[harmonic transition-state theory on RPBE//rev-vdW-DF2] surface reaction Al(CH3)3(a) → Al(CH3)2(a) + CH3(a) on Al-terminated θ-CuAl2(001) in the presence of preadsorbed I (6.8 atoms nm⁻²), supercell area of 1.46 nm² (remark: the surface itself rearranges; the layer rearranges into a higher form than its reference, and a lower one may exist; only an estimate, as no saddle converged; the reactant is unbound in this method, so this means little): log10(kf/s⁻¹) at 200 °C = -3.0, log10(kf/s⁻¹) at 300 °C = -0.7, log10(kf/s⁻¹) at 400 °C = 1.0
[harmonic transition-state theory on optB88-vdW//rev-vdW-DF2] reaction SiH2Cl2* → SiHCl2* + H* on Si-terminated IrSi(011) (axes b < a < c) precovered with 2.5 CH2CHCH2 per nm², supercell area of 1.57 nm² (remark: the same calculation in rev-vdW-DF2 missed its lab check on clean surfaces' barriers): log10(kf/s⁻¹) at 200 °C = 4.0, log10(kf/s⁻¹) at 300 °C = 5.3, log10(kf/s⁻¹) at 400 °C = 6.3, log10 of the reverse reaction rate per site in s⁻¹ at unit coverages and 300 °C = -3.9, log10 of the reactive sticking coefficient at 300 °C, neglecting site blocking by the layer = -6.5
[harmonic transition-state theory on RPBE//rev-vdW-DF2] Ru(CO)5* + O* → Ru(CO)4* + CO2* on Ru(0001) predosed to 5.0 O per nm², supercell area of 1.59 nm² (remark: a ligand is bound by another atom than usual; an adsorbed state may be short-lived; the barrier may be far too high, as the path may not begin at the reactant's lowest pose; may be too fast, as any rise to the separated fragments isn't counted): log10(kf/s⁻¹) at 200 °C, per site at unit coverages = -7.1, log10(kf/s⁻¹) at 300 °C, per site at unit coverages = -3.4, log10(kf/s⁻¹) at 400 °C, per site at unit coverages = -0.9
[harmonic transition-state theory on rev-vdW-DF2] reaction Ir(C2H4)2(acac)* → Ir(C2H4)(acac)* + C2H4* on Ir(111) precovered with 5.6 NH per nm², 1.61 nm² cell, acac: acetylacetonate (remark: this method missed its lab check on clean surfaces' barriers; the layer has a lower arrangement that the search missed; the layer rearranges into a higher form than its reference, and a lower one may exist; the search may have missed a lower arrangement of the layer; may be too fast, as any rise to the separated fragments isn't counted): log10(kf/s⁻¹) at 200 °C = 4.1, log10(kf/s⁻¹) at 300 °C = 6.0, log10(kf/s⁻¹) at 400 °C = 7.3
[harmonic transition-state theory on r2SCAN+rVV10//rev-vdW-DF2] decomposition of adsorbed C2H6 to adsorbed C2H5 and adsorbed H on silicon-terminated HfSi(210) (indexed with b < c < a) (remark: the same calculation in rev-vdW-DF2 missed its lab check on barriers): log10(kf/s⁻¹) at 200 °C = 1.7, log10(kf/s⁻¹) at 300 °C = 3.5, log10(kf/s⁻¹) at 400 °C = 4.8, log10 of the reverse reaction rate per site in s⁻¹ at unit coverages and 300 °C = 9.3, log10 of the reactive sticking coefficient at 300 °C = -7.4
[harmonic transition-state theory on rev-vdW-DF2] reaction Mo((CH3)3CN)2(N(CH3)2)2* → Mo(CH3C(CH2)(CH3)N)((CH3)3CN)(N(CH3)2)2* + H* on Si-terminated tetragonal MoSi2(112) precovered with 3.6 I per nm², supercell area of 1.65 nm² (remark: this method missed its lab check on clean surfaces' barriers; the barrier may be too high, as the path starts above the reactants' lowest state; may be too fast, as any rise to the separated fragments isn't counted): log10(kf/s⁻¹) at 200 °C = -6.2, log10(kf/s⁻¹) at 300 °C = -2.8, log10(kf/s⁻¹) at 400 °C = -0.4
[harmonic transition-state theory on optB88-vdW//rev-vdW-DF2] the reaction Al(N(CH3)2)Cl* → Al(N(CH3)2)* + Cl* on Al/Cu-terminated η2-CuAl(001) (axes b < c < a) (remark: the same calculation in rev-vdW-DF2 missed its lab check on barriers): log10(kf/s⁻¹) at 200 °C = 5.4, log10(kf/s⁻¹) at 300 °C = 6.6, log10(kf/s⁻¹) at 400 °C = 7.5, log10 of the reverse reaction rate per site in s⁻¹ at unit coverages and 300 °C = 8.3
[harmonic transition-state theory on optB88-vdW//rev-vdW-DF2] SiHCl3* → SiCl3* + H* step on a NiSi(111) slab with Ni/Si termination and 1.9 acac per nm² already adsorbed, 1.54 nm² cell, acac: acetylacetonate (remark: the same calculation in rev-vdW-DF2 missed its lab check on clean surfaces' barriers; may be too fast, as any rise to the separated fragments isn't counted): log10(kf/s⁻¹) at 200 °C = 6.6, log10(kf/s⁻¹) at 300 °C = 7.5, log10(kf/s⁻¹) at 400 °C = 8.1, log10 of the reactive sticking coefficient at 300 °C, neglecting site blocking by the layer = -3.3
[harmonic transition-state theory on optB88-vdW//rev-vdW-DF2] reaction TiCp2* → Ti(cyclo[CCHCHCHCH])(Cp)* + H* on Si-terminated TiSi(210) (axes b < c < a) (remark: the same calculation in rev-vdW-DF2 missed its lab check on barriers; the surface itself rearranges): log10(kf/s⁻¹) at 200 °C = 9.1, log10(kf/s⁻¹) at 300 °C = 10.0, log10(kf/s⁻¹) at 400 °C = 10.6
[harmonic transition-state theory on optB88-vdW//rev-vdW-DF2] AlH(CH3)Cl* → AlH(CH3)* + Cl* on the Al-terminated Ni2Al3(10-11) surface (remark: the same calculation in rev-vdW-DF2 missed its lab check on barriers; an earlier saddle may be higher): log10(kf/s⁻¹) at 200 °C = 9.7, log10(kf/s⁻¹) at 300 °C = 10.2, log10(kf/s⁻¹) at 400 °C = 10.6, log10 of the reverse reaction rate per site in s⁻¹ at unit coverages and 300 °C = 9.2, log10 of the reactive sticking coefficient at 300 °C = 0.0
[harmonic transition-state theory on optB88-vdW//rev-vdW-DF2] reaction Rh(cod)(Cp)* → Rh(cyclo[CH2CH2CHCHCH2CHCHCH])(Cp)* + H* on Rh(111) precovered with 7.6 CO per nm², 1.57 nm² cell, cod: 1,5-cyclooctadiene (remark: the same calculation in rev-vdW-DF2 missed its lab check on clean surfaces' barriers; the barrier may be too high, as the path starts above the reactants' lowest state; may be too fast, as any rise to the separated fragments isn't counted): log10(kf/s⁻¹) at 200 °C = 4.6, log10(kf/s⁻¹) at 300 °C = 6.2, log10(kf/s⁻¹) at 400 °C = 7.3
[harmonic transition-state theory on RPBE//rev-vdW-DF2] elementary step *Al(N(CH3)2)3Cl → *Al(N(CH3)2)3 + *Cl over the Al-terminated NiAl (100) facet (remark: DFT didn't follow the whole path): log10(kf/s⁻¹) at 200 °C = 10.3, log10(kf/s⁻¹) at 300 °C = 10.8, log10(kf/s⁻¹) at 400 °C = 11.2, log10 of the reverse reaction rate per site in s⁻¹ at unit coverages and 300 °C = 3.2
[harmonic transition-state theory on rev-vdW-DF2] reaction HI* → H* + I* on Mo(110) precovered with 1.1 PhMe per nm², supercell area of 1.75 nm² (remark: this method missed its lab check on clean surfaces' barriers): log10(kf/s⁻¹) at 200 °C = 12.7, log10(kf/s⁻¹) at 300 °C = 12.7, log10(kf/s⁻¹) at 400 °C = 12.7, log10 of the reverse reaction rate per site in s⁻¹ at unit coverages and 300 °C = -9.0
[harmonic transition-state theory on optB88-vdW//rev-vdW-DF2] the reaction Al(iPr-amd)(CH3)2* → Al(iPr-amd)(CH3)* + CH3* on Co(0001), iPr-amd: N,N'-diisopropylacetamidinate (remark: the same calculation in rev-vdW-DF2 missed its lab check on barriers; no saddle, as the path falls straight to the products): log10(kf/s⁻¹) at 200 °C = 5.5, log10(kf/s⁻¹) at 300 °C = 6.1, log10(kf/s⁻¹) at 400 °C = 6.5, log10 of the reverse reaction rate per site in s⁻¹ at unit coverages and 300 °C = 1.8, log10 of the reactive sticking coefficient at 300 °C = -1.5
[harmonic transition-state theory on rev-vdW-DF2] the reaction Ti(N(CH3)2)2(NH3)(Cp)* → Ti(N(CH3)2)(NH3)(Cp)* + N(CH3)2* on N/Ti-terminated TiN(100) (remark: this method missed its lab check on barriers; the barrier may be too low, as DFT didn't follow the whole path): log10(kf/s⁻¹) at 200 °C = 6.1, log10(kf/s⁻¹) at 300 °C = 7.1, log10(kf/s⁻¹) at 400 °C = 7.9, log10 of the reverse reaction rate per site in s⁻¹ at unit coverages and 300 °C = 4.2
[harmonic transition-state theory on rev-vdW-DF2] dissociation of adsorbed SiICH3 into adsorbed SiCH3 and I on Si/Ti-terminated C54 TiSi2(131) (a < b < c setting) (remark: this method missed its lab check on barriers): log10(kf/s⁻¹) at 200 °C = 11.5, log10(kf/s⁻¹) at 300 °C = 11.6, log10(kf/s⁻¹) at 400 °C = 11.7, log10 of the reverse reaction rate per site in s⁻¹ at unit coverages and 300 °C = 3.3
[harmonic transition-state theory on r2SCAN+rVV10//rev-vdW-DF2] reaction CoCp2* → Co(Cp)* + (Cp)* on Co/Si-terminated CoSi(100) (remark: the same calculation in rev-vdW-DF2 missed its lab check on barriers; the energy of spin polarization is rev-vdW-DF2's; may be off by tenths of an eV, from the treatment of spin; may be too high, as its change with spin is borrowed; the path may rise further; only an estimate, as no saddle converged; the slab's lower magnetic state isn't used): log10(kf/s⁻¹) at 200 °C = -1.3, log10(kf/s⁻¹) at 300 °C = 1.2, log10(kf/s⁻¹) at 400 °C = 3.0, log10 of the reverse reaction rate per site in s⁻¹ at unit coverages and 300 °C = -16.0
[harmonic transition-state theory on rev-vdW-DF2] surface reaction NiCl2(ads) + Al(ads) → AlCl(ads) + NiCl(ads) on Ni(111) (remark: this method missed its lab check on barriers; the saddle is only one stage's, and another may be higher; a lower minimum lies just before the saddle; DFT didn't follow the whole path): log10(kf/s⁻¹) at 200 °C, per site at unit coverages = 13.0, log10(kf/s⁻¹) at 300 °C, per site at unit coverages = 13.1, log10(kf/s⁻¹) at 400 °C, per site at unit coverages = 13.1
[harmonic transition-state theory on rev-vdW-DF2] reaction SiBrCl* → SiBr* + Cl* on Si-terminated ZrSi2(021) (axes c < a < b) (remark: this method missed its lab check on barriers; the saddle is mainly another motion than the bond's breaking): log10(kf/s⁻¹) at 200 °C = 10.0, log10(kf/s⁻¹) at 300 °C = 10.4, log10(kf/s⁻¹) at 400 °C = 10.6, log10 of the reverse reaction rate per site in s⁻¹ at unit coverages and 300 °C = 2.9
[harmonic transition-state theory on rev-vdW-DF2] reaction Ru(Me-amd)2(CO)2* → Ru(CH3NC(CH3)NCH2)(Me-amd)(CO)2* + H* on Al-terminated RuAl(100) precovered with 22.3 Ru per nm², 1.61 nm² cell, Me-amd: N,N'-dimethylacetamidinate (remark: this method missed its lab check on clean surfaces' barriers; an adsorbed state may be short-lived; the search may have missed a lower arrangement of the layer; may be too fast, as any rise to the separated fragments isn't counted): log10(kf/s⁻¹) at 200 °C = 8.8, log10(kf/s⁻¹) at 300 °C = 9.6, log10(kf/s⁻¹) at 400 °C = 10.2
[harmonic transition-state theory on RPBE//rev-vdW-DF2] reaction RuF5* → RuF4* + F* on Ru/Si-terminated CsCl-type RuSi(110) with 16.5 Ru per nm² preadsorbed, supercell area of 0.97 nm² (remark: the program warned about an electronic state; it may split as it lands; may be too fast, as any rise to the separated fragments isn't counted): log10(kf/s⁻¹) at 200 °C = 10.5, log10(kf/s⁻¹) at 300 °C = 11.1, log10(kf/s⁻¹) at 400 °C = 11.5
[harmonic transition-state theory on r2SCAN+rVV10//rev-vdW-DF2] the reaction AlH3(N(CH3)3)* → AlH3* + N(CH3)3* on Al/Sc-terminated Al3Sc(111) precovered with 3.4 N(CH3)2 per nm², 1.16 nm² cell (remark: the same calculation in rev-vdW-DF2 missed its lab check on clean surfaces' barriers; the layer rearranges into a higher form than its reference, and a lower one may exist; an adsorbed state may be short-lived; only an estimate, as no saddle converged; may be too fast, as any rise to the separated fragments isn't counted): log10(kf/s⁻¹) at 200 °C = 8.1, log10(kf/s⁻¹) at 300 °C = 9.0, log10(kf/s⁻¹) at 400 °C = 9.7
[harmonic transition-state theory on rev-vdW-DF2] CH3CHCHC* dissociation to CH2CHCHC* + H* at the (111) surface of platinum (remark: this method missed its lab check on barriers; the barrier may be too low, as DFT didn't follow the whole path): log10(kf/s⁻¹) at 200 °C = 6.4, log10(kf/s⁻¹) at 300 °C = 7.7, log10(kf/s⁻¹) at 400 °C = 8.5, log10 of the reverse reaction rate per site in s⁻¹ at unit coverages and 300 °C = 6.4
[harmonic transition-state theory on RPBE//rev-vdW-DF2] ring-opening step cyclo[CCHCHCHCHCH]* -> CHCHCHCHCCH* on the W(110) surface: log10(kf/s⁻¹) at 200 °C = 5.8, log10(kf/s⁻¹) at 300 °C = 7.1, log10(kf/s⁻¹) at 400 °C = 7.9, log10 of the reverse rate constant in s⁻¹ at 300 °C = -4.9